a shorted capacitor of polar (Pca21) Hf0.5Zr0.5O2 (111) between Ru(0001) electrodes (6 cation planes thick, ordered alloy, hcp Ru strained to fit the film, abrupt single-domain model, polarization counted from cubic fluorite, with Sn in place of all the outermost cations at its top interface) was studied in RPBE on r²SCAN+rVV10 geometries (remark: not checked against measurements), where its difference in average electron barrier height of the two interfaces (polarization up minus down) equals -0.27 eV and its energy per unit area for upward polarization relative to downward equals -0.24 J/m2.

Within HSE06 on r²SCAN geometries, Zr substituting for Si at the interstitial-type Frank partial in silicon (Si) in #227 (Burgers vector 1/3⟨111⟩, line along ⟨110⟩, fault plane (111), core structure: 5/7 ring, with every atom fourfold, one defect per 15.4 Å of line) (remark: the same calculation in r2SCAN missed its lab check) is found to have a binding energy to the dislocation (positive = attractive) at a Fermi level 0.19 eV above the VBM of 2.32 eV and a binding energy to the dislocation (positive = attractive) at a Fermi level 0.8 eV above the VBM of 2.25 eV.

The reaction N-SiH2(NHtBu)* + H → N-SiH2* + tBuNH2 (ligand's removal by a hydrogen atom; following N-H* + SiH2(NHtBu)2 → N-SiH2(NHtBu)* + tBuNH2; the grafted Si is bonded to one NH of the surface) on β-Si3N4(0001) with NH2 at 6.0 × 10¹⁴ cm⁻² and NH at 6.0 × 10¹⁴ cm⁻² (in-plane supercell area of 1.50 nm²) was studied in rev-vdW-DF2//r²SCAN+rVV10 (remark: not checked against measurements; includes a rearrangement after desorption; the saddle covers only part of the step), where its overall energy barrier including desorption (largest rise from any state to a subsequent one) equals 0.26 eV.

Within HSE06, Y on Zr's site next to interstitial H in HfZrO4 in Pc (polar orthorhombic phase, Hf and Zr in alternate (001) planes, charge +1, spin 1/2, about C1 symmetry, nucleus: O with 2 Hf at 2.10 to 2.15 Å, 1 O at 2.34 Å and 1 Y at 2.40 Å, with the most spin) (remark: a lower, rearranged state exists) is found to have an a_iso(¹⁷O) of -52.1 MHz, a ¹⁷O anisotropic HFCC A_aniso (A∥ = A_iso + 2A_aniso) of -95.2 MHz, a ¹⁷O quadrupole coupling constant of -10.3 MHz, a η_EFG of 0.14, a Voronoi atomic spin population ρ of 0.610 electrons and a s contribution to the site's PAW-sphere spin magnetisation of 0.011 electrons.

Within r²SCAN+rVV10 on rev-vdW-DF2 geometries, an ordered monolayer of the phosphonic acid C11H26NO3P (R-PO(OH)2 → RPO3H* + H*, R = 11-aminoundecyl, H* on a surface anion) on α-Al2O3 (surface orientation (0001), no adsorbates) (Γ = 3.41 molecules nm⁻², 2/cell) (remark: not checked against measurements; protons moved, so the layer isn't quite the equation's product; includes a rearrangement of the surface) is found to have a reaction energy per molecule relative to the uncoated surface and gas-phase molecules (negative = favorable) of -4.65 eV.

Within BEEF-vdW on rescaled rev-vdW-DF2 geometries, subsurface interstitial Cl under the Co/Si-terminated CoSi(100) surface (1.3 Cl atoms/nm², most stable site 2.15 to 4.3 Å deep) (remark: the same calculation in rev-vdW-DF2 missed its lab check on pure metals; metastable, as a structure with a displaced host atom lies over 1 eV lower) is found to have an energy referenced to chlorine adsorbed on the surface of 9.82 eV.

the reactant complex (RC) of the protolysis Rh(CH2CHCH2)(CO)2(g) + PH3(g) → Rh(PH2)(CO)2(g) + CH3CHCH2(g) (spin multiplicity 1) was studied in PBE0-D3(BJ)//ωB97X-D3(BJ) (remark: not checked against measurements), where its H_rel (298 K, separated reactants as zero) equals -46.7 kJ/mol.

the homogeneous gas reaction in which MoH2Cl2 and BH3 swap ligands to yield MoH3Cl and BH2Cl was studied in ωB97X-D3(BJ), where its S(TS) − S(separated reactants) at 298 K and 1 bar on the triplet path equals -143.3 J/(mol K) and its zero-point energy contribution to the activation enthalpy relative to the separated reactants on the triplet pathway equals 12.0 kJ/mol.

Within PBEsol ΔSCF on r²SCAN+rVV10 geometries, a surface O atom (bonded to H and Si, and to Hf of the adsorbate; level with the adsorbate-free surface's top heavy atom) beside intact adsorbed HfCl4 on OH/H-terminated Si0.5Ge0.5(100) (OH on Si and H on Ge of each dimer, alternating sides along the row) (surface concentration Γ = 0.82 nm⁻²) (remark: its lab check passed, but had no case like this; one random arrangement of the alloy) is found to have an O 1s core-level binding energy (CLBE, from the surface's pre-adsorption vacuum level, aligned to one measured peak) of 537.51 eV.

A Si atom (bonded to 4 N at 1.79 to 1.88 Å and 1 Si at 2.40 Å; bonded to the added Si; 6.2 Å into the amorphous Si3N4 from the other interface) at interstitial Si (charge 0; 6.6 Å into the amorphous Si3N4 from the interface) in a stack of SiO2 on Si3N4 was studied in HSE06 ΔSCF (remark: atoms' shifts narrowly missed their lab check; one small model of the interface; includes a wider rearrangement of the stack; a bond of the stack has broken; the frozen core made Si's shifts 12% too large in test molecules), where its XPS binding-energy shift of Si 2p from the same atom's defect-free value equals -0.78 eV.

Within r²SCAN with HSE06 band edges, substitutional tungsten on the titanium site (W(Ti)) in rhombohedral barium titanium oxide (remark: a further charge may be stable) is found to have a most positive stable charge of 2 e and a lower end of the stable charge-state range of 0.00 e.

A nitrogen-on-boron antisite defect (N(B)) in boron nitride (BN) in #216 (charge 0, C3v symmetry, atom: the defect's N, with 3 N as neighbours) was studied in HSE06 at r²SCAN's lattice, where its Einstein wavenumber ν̃_E in the stiffest direction with the remaining atoms held fixed equals 1023 cm^-1.

An F atom (bonded to 3 Hf of the surface) of reacted F2 (split into 2 × F (on Hf)) on fluorinated monoclinic HfO2(001), with 7.6 bridging F per nm² (coverage 0.95 per nm²) was studied in HSE06 ΔSCF on r²SCAN+rVV10 geometries (remark: its lab check passed, but had no case like this; one of several forms of this termination; the surface is metastable, as it has a lower form; other products may be lower), where its F 1s core-level binding energy (CLBE, from the surface's pre-adsorption vacuum level, aligned to one measured peak) equals 691.49 eV.

thermal ALD of ScSi on Sc/Si-terminated ScSi(010) (axes c < a < b) from Sc(MeCp)3, then SiCl4, then H2 (doses: 10 Pa for 2 s then 100 Pa for 10 s then 100 Pa for 10 s, with 5 s purges) was studied in a mean-field microkinetic model on RPBE//rev-vdW-DF2 (worse than guessing on published processes) (remark: this model missed its lab check; the model has no silicide that is richer in Si; growth from the precursor alone may be false; the precursor already loosens a ligand as it lands; the model has no sink for the precursor's carbon, so any that stays limits growth; some by-products' volatility is assumed; saturation is unsure, as dense layers rebuild the surface; no growth of ScSi; that may be false, as this functional puts deposition too far uphill), where its net Sc GPC at 200 °C equals 0.00 atoms/nm², its net Sc GPC at 300 °C equals 0.00 atoms/nm² and its net Sc GPC at 400 °C equals 0.00 atoms/nm².

Within HSE06, substitutional titanium on the aluminum site (Ti(Al)) in aluminum nitride (AlN) (charge 0, spin 1/2, about Cs symmetry, nucleus: Al with 4 N at 1.88 to 1.90 Å, 3.16 Å from the atom with the most spin, mean of 2 alike) (remark: the isotropic part lacks core polarization) is found to have a ²⁷Al principal hyperfine constant Aii (smallest in magnitude) of 7.18 MHz, a principal ²⁷Al hyperfine coupling of second-largest magnitude of 8.19 MHz and an aluminum-27 A-tensor principal value with the largest magnitude of 10.4 MHz.

A complex of a hafnium monovacancy and substitutional titanium on the hafnium site (V(Hf)–Ti(Hf)) in hafnium orthosilicate (HfSiO4) in #141 (charge -1, spin 1/2, about C1 symmetry, nucleus: O with 1 Si at 1.69 Å and 1 Hf at 2.36 Å, with the most spin) was studied in DD-PBE0 on HSE06 geometries (remark: this charge is never the stable one), where its a_iso(¹⁷O) equals -43.9 MHz, its ¹⁷O anisotropic HFCC A_aniso (A∥ = A_iso + 2A_aniso) equals -131 MHz, its ¹⁷O quadrupole coupling constant equals -14.8 MHz and its Voronoi atomic spin population ρ equals 0.884 electrons.

Within HSE06 on r²SCAN+rVV10 geometries, the P21/c monoclinic phase of Hf0.75Zr0.25O2 with Ga dopants at 12.5% of cation sites and charge-neutralizing O vacancies at 3.12% of sites (cell and ions relaxed to zero stress, single Hf21Zr7Ga4O62 SQS cell) (remark: not checked against measurements) is found to have a calculated energy gap (counting any defect levels) of 5.32 eV.

antipolar orthorhombic (Pbca) ZrO2 with La on 12.5% of the cation sites and compensating vacancies on 3.12% of the O sites (clamped to the polar phase's (111) plane at 0% biaxial strain, in its own lowest orientation, one quasi-random Zr28La4O62 cell) was studied in r²SCAN+rVV10, where its average Bader charge of La equals 2.15 e, its average Bader charge of Zr equals 2.68 e and its average Bader charge of O equals -1.35 e.

Within PBE0-D3(BJ) on r²SCAN+rVV10 geometries, the reaction Si-C + HCl → Si-Cl + H-C of one molecule with one Si-C bond in amorphous Si-O-C network in which 9% of the atoms are C and none are H (model stoichiometry Si42C10O64) (for the bond that gave the lowest TS in the search) (remark: barely checked against measurements; the glass is a bond-switching model; probably about 0.2 eV too low, to judge by coupled cluster on molecules) is found to have an activation energy relative to the molecule's lowest-energy state next to the bond of 1.50 eV.

Within DLPNO-CCSD(T)/CBS//B3LYP-D4 plus ωB97M-V/SMD solvation with no outer waters, the electrode reaction [SbOF3(OH)2]²⁻ + 2H⁺ + 2e⁻ ⇄ [SbF3(OH)2]²⁻ + H2O (aqueous) (remark: the same calculation in ωB97M-V/SMD missed its lab check; the method's mean absolute error on like measurements is 0.29 V) is found to have a standard electrode potential relative to the standard hydrogen electrode (SHE) of 0.39 V.

Within optB86b-vdW on r²SCAN geometries, substitutional calcium on the silicon site (Ca(Si)) in iridium monosilicide (IrSi) in #62 (remark: not checked against measurements; may not be converged with the cell's size) is found to have a Ca impurity formation energy, referenced to bulk Ca and bulk Si of 2.42 eV.

the reaction Ru(CH3)Cp(CO)2* → Ru(CH2)Cp(CO)2* + H* on Ru(0001) precovered with 10.1 O per nm² (1.59 nm² cell) was studied in rev-vdW-DF2 (remark: this method missed its lab check on clean surfaces' barriers), where its forward activation barrier from the adsorbed reactant equals 1.51 eV.

Within ωB97M-V/SMD//B3LYP-D4, HCl-mediated Al–N bond scission in the AlN model cluster Al(OH)F(H2O)-NHAl(OH)2(H2O) in water (3 more waters included explicitly, 1 mol dm⁻³ etchant with its components already associated, metal first takes up the new ligand) (remark: this method missed its lab check; includes the metal's uptake of water; the metal may hold too few waters; forms with a further bridge, which can be much lower, were left out) is found to have a Gibbs free energy of the reactant complex relative to the separated reactants at 25 °C of -64.4 kJ/mol, a ΔG‡(TS1) vs. separated reactants (Al–Cl formation, 25 °C) of -12.3 kJ/mol, a relative free energy of the pre-cleavage intermediate carrying a new non-aqua ligand on the metal (25 °C, sum of isolated reactants set to zero) of -41.7 kJ/mol, a ΔG‡ of the second TS (Al–N scission with H transfer, 25 °C) measured from the separated reactants of 23.2 kJ/mol and a relative free energy of the product complex (PC) at 25 °C, with the sum of the isolated reactants set to zero of -82.1 kJ/mol.

C on Ga's site with added H near the interface of Al2O3 on GaN(0001) (d = 5.9 Å into GaN, interface 1: Ga-polar GaN(0001)/Al2O3) was studied in HSE06 (remark: one site in one model; a metastable level; the passivant doesn't stay bonded at the defect; this method missed its lab check), where its +2/+1 CTL relative to the GaN VBM equals 2.23 eV and its +1/0 CTL relative to the GaN VBM equals 2.15 eV.

Within HSE06 ΔSCF on r²SCAN+rVV10 geometries, a C atom (bonded to H, 2 C and Sr; one of 10 alike) of intact adsorbed SrCp2 on (101) surface of α-cristobalite SiO2 with a single-silanol density of 4.9 nm⁻² (surface concentration Γ = 0.61 nm⁻²) (remark: its lab check passed, but had no case like this) is found to have a C 1s core-level binding energy (CLBE, from the surface's pre-adsorption vacuum level, aligned to one measured peak) of 288.37 eV.

The W solute atom at the (111) surface of iridium (Ir) in #225 (surface: vicinal (332) (unreconstructed), step: B (close-packed, triangular microfacet), terrace width: 12.5 Å, coverage: 1 W/8.1 Å of step, configuration: step-attached adatom) was studied in PBEsol (remark: converged only to about 0.04 eV), where its change in work function (Φ − Φ_clean) equals -0.30 eV.

BN in the cubic F-43m structure with 1.56% of the N atoms replaced by Ge (1.3×10²¹ cm⁻³) (neutral dopant in a 3m configuration, repeated periodically, cell clamped at the dopant-free r2SCAN lattice, SO coupling ignored) was studied in HSE06 on r²SCAN geometries (remark: not checked against measurements; another form is close in energy, and other methods may prefer it), where its calculated mean energy of the lowest minority-spin Ge p level in the gap (above the valence band edge) equals 1.90 eV, its calculated bottom of the lowest minority-spin Ge p level in the gap (above the valence band edge) equals 1.67 eV, its calculated top of the lowest minority-spin Ge p level in the gap (above the valence band edge) equals 2.15 eV, its filling of the lowest minority-spin Ge p level in the gap equals 100 % and its share on Ge of the lowest minority-spin Ge p level in the gap equals 35 %.

Within r²SCAN, mode I cleavage on (10-10) in SnAu in #194 (NiAs structure type, 1.26 Å gap between the cut planes, Sn termination on both surfaces) is found to have a normal traction Tn at rigid opening δ = 0.15 Å of 5.50 GPa, a normal traction Tn at rigid opening δ = 0.3 Å of 7.96 GPa, a normal traction Tn at rigid opening δ = 0.45 Å of 8.66 GPa, a normal traction Tn at rigid opening δ = 0.6 Å of 8.42 GPa, a normal traction Tn at rigid opening δ = 0.8 Å of 7.45 GPa and a normal traction Tn at rigid opening δ = 1.05 Å of 6.07 GPa.

Within r²SCAN, an O atom (bonded to 3 In and 1 Zn; 1.81 Å from the defect) at interstitial H (charge -1; as a hydroxyl; nearest metals Zn at 2.3 Å, Zn at 2.4 Å, Zn at 2.5 Å, Zn at 2.6 Å and In at 2.8 Å) in amorphous indium gallium zinc oxide with an atomic ratio of In:Ga:Zn = 2:1:3 (remark: not checked against measurements; a learned potential made the glass; metals trap two of the electrons, and in HSE06 such forms are almost never as stable as charge +1; includes a lasting rearrangement of the glass; without the cell's charged background, about 0.2 eV higher per unit of positive charge; with the core hole its sign may differ) is found to have a ΔEB(O 1s, initial state) with respect to the pristine-film O average of 0.01 eV and a defect-induced initial-state shift in the O 1s binding energy of the same atom of 0.17 eV.

Within r²SCAN ΔSCF on HSE06 geometries, an O atom (bonded to 2 Si at 1.66 to 1.67 Å with an angle of 130°; bonded to the added Si; 0.4 Å into the amorphous HfO2 from the SiO2/HfO2 interface nearest the channel's lower face) at Si on Hf's site (charge 0; 1.9 Å into the amorphous HfO2 from the SiO2/HfO2 interface nearest the channel's lower face) in a stack of HfO2/SiO2 on Si(001) (remark: atoms' shifts narrowly missed their lab check; one small model of the interface; includes a wider rearrangement of the stack; includes this model's interface dipole) is found to have an O 1s CLS vs. the average BE in the interior of the defect-free a-SiO2 layer atop the channel of 0.06 eV.

Within transition-state theory with Eckart tunneling on PW6B95-D3(BJ)//ωB97X-D3(BJ), the vapor-phase oxidative addition (OA) step Ru(CH2CHCH2)2 + CH3CH2I → Ru(CH2CHCH2)2(C2H5)I (remark: the same calculation in ωB97M-V missed its lab check on rates; part of the path wasn't followed, so the barrier may be higher; overstated, as the saddle lies below the reactants; may be far slower at low pressure; backside and radical paths weren't searched) is found to have a log₁₀ of the rate coefficient in cm³ molecule⁻¹ s⁻¹ at 100 °C in the high-pressure limit of -10.6, a log₁₀ of the rate coefficient in cm³ molecule⁻¹ s⁻¹ at 200 °C in the high-pressure limit of -11.7, a log₁₀ of the rate coefficient in cm³ molecule⁻¹ s⁻¹ at 300 °C in the high-pressure limit of -12.4 and a log₁₀ of the rate coefficient in cm³ molecule⁻¹ s⁻¹ at 400 °C in the high-pressure limit of -12.9.

Within r²SCAN+rVV10, (Ga, Gd)-codoped w-AlN with Ga on 8.33% and Gd on 8.33% of cation sites (zero pressure, single Al40Ga4Gd4N48 SQS realization, uniform (no nucleation or domain walls) switching through the layered hexagonal structure) (remark: this method missed its lab check; real films switch at far lower fields) is found to have an intrinsic switching field from the maximum slope of the energy path, forward of 32.2 MV/cm and an intrinsic coercive field for backward switching, from the steepest slope of the energy path of 32.1 MV/cm.